An S atom (in COS; bonded to C, and to Hf of the surface) of reacted COS (turned into CHO2S (with OH from the slab, on Hf)) on hydroxylated monoclinic HfO₂(1̄11) surface (2.3 terminal OH/nm², 2.3 bridging OH/nm²) (at a coverage of 0.76/nm²) was studied in HSE06 ΔSCF on r2SCAN+rVV10 geometries (remark: its lab check passed, but had no case like this; other products may be lower), where its binding energy Eb of the sulfur 2p3/2 level with respect to the vacuum level of the surface without adsorbates (calibrated to one measured line) equals 167.44 eV.
Within PBEsol on r2SCAN geometries, vacancy-mediated gallium diffusion in rhodium silicide (space group No. 62) (replacing silicon, paired with a silicon vacancy, b the shortest and c the longest axis) (remark: not checked against measurements; activation energies built on it missed their lab check) is found to have a migration energy along [010] of 0.91 eV, an Em (3D), upper bound of 1.99 eV and a highest saddle-point energy for solute jumps, relative to the most stable solute–vacancy pair of 0.86 eV.
Within transition-state theory on HSE06-D3(BJ)//r2SCAN+rVV10 with a ωB97M-V cluster correction, the reaction O-WCl4* + NH3 → O-WCl3(NH2)* + HCl (co-reactant's ligand exchange; following O-H* + WCl5 → O-WCl4* + HCl; the grafted W is bonded to one O and one OH of the surface) on hydroxylated α-cristobalite SiO₂(101) with 4.9 single silanols per nm² (in-plane supercell area 1.63 nm²) (remark: r2SCAN+rVV10 missed its lab check on barriers; a lower path may exist; the products lie above the transition state; the saddle may be that of another motion) is found to have a log₁₀ of the first-order rate constant for reaction from the adsorbed state, in s⁻¹, at 100 °C of -5.0, a log₁₀ of the first-order rate constant for reaction from the adsorbed state, in s⁻¹, at 200 °C of -0.9, a log₁₀ of the first-order rate constant for reaction from the adsorbed state, in s⁻¹, at 300 °C of 1.8 and a log₁₀ of the first-order rate constant for reaction from the adsorbed state, in s⁻¹, at 400 °C of 3.7.
the reaction Ta((CH3)3CN)(N(CH3)2)2(NH2)* → Ta((CH3)3CN)(N(CH3)2)2* + NH2* on N-terminated ε-TaN(10-11) was studied in RPBE//rev-vdW-DF2 (remark: this method puts whole depositions too far uphill), where its reaction energy E_rxn, non-interacting separate adsorbates equals -1.02 eV.
The band of the antisymmetric deformation of CH3 bonded to Al (2 modes per cell) at the reacting site after the step AlMe3 → AlMe2* + Me* on clean (0001) surface of ruthenium (1.0 nm² per periodic cell) was studied in rev-vdW-DF2 (remark: not checked against measurements; the product may have lower forms), where its IR intensity per cell with the field normal to the surface equals 0.3 km/mol.
An ordered monolayer of the alcohol C4H10O (R-OH → RO* + ½ H2, R = butyl) on bare Ni(111) was studied in BEEF-vdW on rev-vdW-DF2 geometries (remark: this kind of calculation missed its lab check), where its grafting density giving the lowest per-molecule energy (of 3.85, 4.81 and 5.5) equals 4.81 molecules/nm².
Within rev-vdW-DF2, the band of the Al-O stretch of O bonded to Al and Mo (mixed with the antisymmetric Al-O stretch of O bonded to three Al; one mode per cell) at the reacting site after the step MoO2Cl2 → MoOCl2* + O* on clean (111) surface of aluminum (1.1 nm² per periodic cell) (remark: the product may have lower forms) is found to have a mean bond distance of the stretching bonds of 1.804 angstrom.
vacant O site near the boundary between Al₂SiO₅ and GaN(0001) (2.4 Å into the amorphous Al2SiO5 from interface 1, the Ga face, (0001), of GaN against Al2SiO5, total charge 0, reaction: Si-Si + H2 → Si-H + H-Si) was studied in HSE06 + transition-state theory with a kT/h prefactor (remark: one path at one site in one model; the reactants have a lower arrangement; not checked against measurements), where its log₁₀ of the forward reaction rate (s⁻¹) including zero-point energy at 125 °C equals 6.3 and its log₁₀ of the forward reaction rate (s⁻¹) including zero-point energy at 400 °C equals 9.2.
the reaction of [Fe(NH₂OH)(H₂O)₅]²⁺ with NH₂OH in water to give [Fe(NH₂OH)₂(H₂O)₄]²⁺ and H₂O (ligand, in any protonation state: hydroxylamine) was studied in ωB97M-V/SMD//B3LYP-D4 with no outer waters (remark: this method missed its lab check; the method's mean absolute error on like measurements is 9.3 log units), where its log10 K_assoc at T = 25 °C equals 2.8 and its standard Gibbs free energy of reaction at 25 °C equals -15.8 kJ/mol.
SiF₃-PH₂ + H2O, Si-P bond cleavage in aqueous solution (cluster model of phosphorus-doped silicon) (3 additional explicit water molecules, pure water, associative mechanism) was studied in PBE0-D3(BJ)/SMD//B3LYP-D4 (remark: this method missed its lab check), where its G(product complex) − G(separated reactants) at 25 °C equals -48.5 kJ/mol.
Within HSE06 on r2SCAN geometries, an H atom (of a hydroxyl; nearest O at 0.972 and 2.11 Å; its O has Ga at 2.04 Å (which has 5 O), Zn at 2.17 Å (6 O), In at 2.36 Å (5 O)) at interstitial H (charge +1; as a hydroxyl; nearest metals Ga at 2.5 Å, In at 2.5 Å, Ga at 2.8 Å, Zn at 2.9 Å and In at 2.9 Å) in amorphous In-Ga-Zn oxide (In:Ga:Zn = 2:1:3) (remark: such values missed their lab check, which had only other elements; a learned potential made the glass) is found to have a ²H quadrupolar coupling constant (C_Q) of 0.277 MHz and an electric-field-gradient (EFG) asymmetry η of 0.07.
Within DFT-r2SCAN, Mg migration by the vacancy mechanism in Hf (space group P63/mmc) (on Hf's site, paired with a vacancy of Hf) is found to have a magnetic moment of Mg at the transition state of 0.01 μB, a transition-state relaxation volume of -10.5 Å^3 and a shortest Mg–Hf separation in the transition-state geometry of 2.98 angstrom.
The ligand transfer F* + NbCl5 → Cl* + NbFCl4, which hands Cl to a top Al atom (originally bonded to 2 O and 2 F) on amorphous Al₂O₃ with 7.2×10¹⁴ F atoms/cm² (1.11 nm² slab cell) was studied in rev-vdW-DF2//r2SCAN+rVV10 (remark: r2SCAN+rVV10 missed its lab check on barriers; a higher saddle may lie on the way; one patch of a glass that a learned potential made; the surface is metastable, as it has a lower form), where its E(TS) − E(adsorbed state) equals 0.62 eV, its saddle-point energy relative to the separated reactants equals -0.53 eV, its reverse barrier height referenced to the adsorbed products equals 0.15 eV and its max_(i<j) (Ej − Ei) along the reaction path, including desorption equals 1.18 eV.
SiH₃Cl* → SiH₃* + Cl* on Co/Si-terminated CoSi(100) with 0.6 iPr-dad per nm² (1.56 nm² cell, iPr-dad: 1,4-diisopropyl-1,4-diazabutadiene) was studied in rev-vdW-DF2 (remark: not checked against measurements; it may split as it lands), where its reaction energy E_rxn, non-interacting separate adsorbates equals -0.22 eV.
A C atom (in C5H8InO3; bonded to 3 H and C; one of 2 alike) of the adsorbed product of the step O-In(acac)2* + H2O → O-In(OH)(acac)* + Hacac (earlier: In(acac)3 binds at O-H and loses acac as Hacac) on amorphous InGaZnO4 with 6.9 OH per nm² (coverage 0.86 per nm²) was studied in HSE06 ΔSCF on r2SCAN+rVV10 geometries (remark: not checked against measurements; one small patch, and a learned potential made the glass; the surface is metastable, as it has a lower form; the product may have lower forms), where its core-level C 1s binding-energy shift (relative to C bonded to 3 H and C in gaseous In(acac)3) equals -1.13 eV.
Within PBE0-D3(BJ)//ωB97X-D3(BJ), the gas-phase ligand-exchange reaction Ru(CH₃)₂Cl₂ + Al(CH₃)₃ → Ru(CH₃)₃Cl + Al(CH₃)₂Cl (remark: not checked against measurements) is found to have an enthalpy change from reactants to products at 298 K of -76.0 kJ/mol.
Within DFT-HSE06, an O vacancy with added N near the interface of amorphous Al2O3 on bixbyite In2O3(001) (1.2 Å into the amorphous Al2O3 from interface 1) (remark: one site in one model; a lower structure may be missing; includes a wider rearrangement of the stack; not checked against measurements) is found to have an E_bind(N) (isolated-atom reference, exothermic positive, EF at midgap of bixbyite In₂O₃) of 2.59 eV.
Within r2SCAN with half a core hole, the O atom (of those within 4 Å) whose 1s level changes most at an O vacancy (charge +2) in amorphous In-Ga oxide (In:Ga = 1:1) (remark: such values missed their lab check; a learned potential made the glass; some sites aren't minima in HSE06; some sites include a lasting rearrangement of the glass) is found to have a highest O K-edge XAS centroid among 38 sites (528–548 eV window, 1 eV broadening, aligned to the experimental peak of ZnO) of 539.51 eV, a 1σ width of the distribution of O K-edge spectral centroids over 38 absorbing sites of 0.35 eV, an O K-edge XAS centroid (528–548 eV, 1 eV broadening, calibrated to the measured ZnO peak), averaged over the 10 sites bonded to 2 In and 1 Ga of 538.59 eV, an O K-edge XAS centroid (528–548 eV, 1 eV broadening, calibrated to the measured ZnO peak), averaged over the 3 sites bonded to 2 In and 2 Ga of 538.82 eV, an O K-edge NEXAFS centroid position (528 to 548 eV, broadened by 1 eV, energy axis calibrated on the experimental ZnO peak, mean of the 3 absorbing sites with a first coordination shell of 3 In) of 538.50 eV and an O K-edge XAS centroid (528–548 eV, 1 eV broadening, calibrated to the measured ZnO peak), averaged over the 9 sites bonded to 3 In and 1 Ga of 538.48 eV.
Within rev-vdW-DF2, one Ir atom filling a single Ti vacancy 0.2 Å beneath the Si/Ti-terminated (0001) facet of Ti₅Si₃ (remark: this method missed its lab check on pure metals) is found to have a ΔE_sub (Ir from Ir(s), Ti to Ti(s)) of -0.64 eV and an energy change on moving the impurity to this site from an equivalent site 5.1 Å below the surface of -1.04 eV.
the gas-phase dissociative electron attachment e⁻ + V(OH)(OEt)3 → V(OH)(OEt)2 + OEt⁻ was studied in B2GP-PLYP-D3(BJ)//ωB97X-D3(BJ) (remark: not checked against measurements), where its reaction threshold energy from thermochemistry at 0 K equals 2.09 eV.
the aqueous cleavage of the In-N bond of In(OH)2(H2O)-NH2 (a cluster model of InN) by OH⁻ (3 further explicit waters, etchant at 1 mol/L, hydrolysis) was studied in LC-ωPBE-D3(BJ)/SMD//B3LYP-D4 (remark: this method missed its lab check; includes the metal's uptake of water; the metal may hold too few waters), where its G(product complex) − G(separated reactants) at 25 °C equals 11.4 kJ/mol.
Within RPBE//rev-vdW-DF2, the reaction Ni(CH2CHCH2)(Cp)* → Ni(Cp)* + CH2CHCH2* on Al/Ni-terminated NiAl(110) precovered with 2.1 CH3CH(CH2)CH3 per nm² (slab cell with a surface area of 0.94 nm²) (remark: the path may rise further; only an estimate, as no saddle converged; the reactant is unbound in this method, so this means little) is found to have an energy barrier for the surface reaction from the adsorbed initial state of 1.21 eV.
Within TASK on r2SCAN geometries, GaP (space group F-43m) doped with O to 1.5×10²¹ cm⁻³ (6.25% substitution of P) (non-SOC calculation, ordered array of neutral impurities, host at its undoped r2SCAN lattice constants) (remark: not checked against measurements; one dopant per cell can't show mixed charge states) is found to have a number of mobile carriers per dopant in the bands of the host of 0.00.
Within PW6B95-D3(BJ)//ωB97X-D3(BJ), the precursor complex in the gas-phase ligand metathesis of GaH(CH₃)₂ with AlH₃ giving GaH₂(CH₃) and AlH₂(CH₃) (total electron spin 0) (remark: not checked against measurements) is found to have a H_rel (298 K, separated reactants as zero) of -129.4 kJ/mol.
An O atom (bonded to 1 In and 2 Ga; 2.96 Å from the defect) at an O vacancy holding two H (charge +2; as one H on metal and a hydroxyl; the missing O was bonded to 1 In and 2 Ga; nearest metals Ga at 1.9 Å, In at 1.9 Å, Ga at 3.1 Å, Ga at 3.2 Å and Ga at 3.6 Å) in amorphous In-Ga-Zn oxide (In:Ga:Zn = 2:3:1) was studied in DFT-r2SCAN (remark: not checked against measurements; a learned potential made the glass; includes a lasting rearrangement of the glass; without the cell's charged background, about 0.2 eV higher per unit of positive charge; with the core hole its sign may differ), where its initial-state O 1s binding energy relative to the average for oxygen in the defect-free film equals 0.13 eV and its initial-state O 1s core-level shift (CLS) from the same atom's binding energy in the pristine structure equals -0.15 eV.
Within harmonic transition-state theory on r2SCAN+rVV10//rev-vdW-DF2, the H-transfer step from adsorbed CH₂CH₂CO to the Ir(100) surface, CH₂CH₂CO* → CHCH₂CO* + H* (remark: the same calculation in rev-vdW-DF2 missed its lab check on barriers) is found to have a lg(k_fwd/s⁻¹) at 200 °C of 11.2, a lg(k_fwd/s⁻¹) at 300 °C of 11.6, a lg(k_fwd/s⁻¹) at 400 °C of 12.0 and a log₁₀(k_−1/s⁻¹), reverse step, per site with θ = 1 for each reacting adsorbate, T = 300 °C of 7.1.
Within binary-encounter-Bethe (BEB) theory on G0W0 levels//ωB97X-D3(BJ), gaseous ZrCl(OH) (name: chloro(hydroxo)zirconium) (remark: not checked against measurements; a ground state's spin is unsure) is found to have a peak value of the total electron ionisation cross-section Q_ion of 11.4 Å² and an electron energy at the peak of the ionisation cross section of 67 eV.
O-site F in amorphous In-Zn mixed oxide ([In]:[Zn] = 1:2) (site-averaged value) was studied in HSE06 (relaxed in HSE06) + transition-state theory with r2SCAN prefactors (remark: a learned potential made the glass; not checked against measurements; a lower hop is often missed; one hop doesn't show how mobile it is), where its decimal logarithm of the per-second rate for F hopping to another site over the lowest barrier, charge +1, at 100 °C equals -2.9, its decimal logarithm of the per-second rate for F hopping to another site over the lowest barrier, charge +1, at 250 °C equals 1.7 and its decimal logarithm of the per-second rate for F hopping to another site over the lowest barrier, charge +1, at 400 °C equals 4.3.
A Cl atom (bonded to W; Cl-W 2.36 Å) of intact adsorbed WCl5 on bare CoSi2(111), ending in a Si-Co-Si trilayer (coverage 0.91 per nm²) was studied in r2SCAN ΔSCF on r2SCAN+rVV10 geometries (remark: not checked against measurements; may be in another magnetic state; at best metastable, as a reacted form is lower), where its Cl 2p3/2 BE shift, initial-state part (adsorbate-free surface WF added, reference: Cl bonded to H in gas-phase HCl) equals -0.69 eV.
Within r2SCAN+rVV10, the Ruddlesden-Popper phase Ba₅Sn₄O₁₃ (cell relaxed at zero pressure) (remark: not checked against measurements) is found to have a ΔE with respect to 4 BaSnO₃ in the perovskite structure + 1 BaO in the rock-salt structure of -456.2 meV per formula unit.
An O atom (bonded to 1 Ga and 2 Zn; to 1 Ga and 3 Zn without the defect; 3.46 Å from the defect) at interstitial H (charge -1; as a hydroxyl; nearest metals Zn at 2.2 Å, Zn at 2.4 Å, Zn at 2.5 Å, Zn at 2.6 Å and Zn at 2.7 Å) in amorphous GaZnO_x (Ga/Zn = 1/2) was studied in HSE06 on r2SCAN geometries (remark: such values missed their lab check; a learned potential made the glass; metals trap two of the electrons, and in HSE06 such forms are almost never as stable as charge +1; includes a lasting rearrangement of the glass; the sign means little, as η is near 1), where its oxygen-17 quadrupolar coupling C_Q equals 3.63 MHz.
the reaction NiCp(NO)* → Ni(NO)* + (Cp)* on Ni/Si-terminated NiSi(111) precovered with 5.2 CH3 per nm² (slab cell with a surface area of 1.16 nm²) was studied in rev-vdW-DF2 (remark: this method missed its lab check on clean surfaces' barriers; the layer rearranges into a higher form than its reference, and a lower one may exist; a lower path may have been missed), where its transition-state level on the energy profile, with the gas-phase reactant as zero equals 0.98 eV.